Calculated properties

amorphous SiO₂ film surface with an areal OH density of 4.1/nm², reaction [C2H3O2]* + HfCl4 → Cl* + [C2H3O2]HfCl3 at a full inhibitor layer of acetic acid (bound by AcOH + OH* → C2H3O2* + H2O; 3.4 per nm²), less one molecule per cell,, 1.45 nm² surface unit cell, gas-phase pressure of 10 Pa; transition-state theory on ωB97M-V//r²SCAN+rVV10 (remark: not checked against measurements; one patch of a glass that a learned potential made; the slab has a lower form; with estimated vibrations); base-10 logarithm of the unimolecular rate constant from the adsorbed state in s⁻¹ at 250 °C -0.8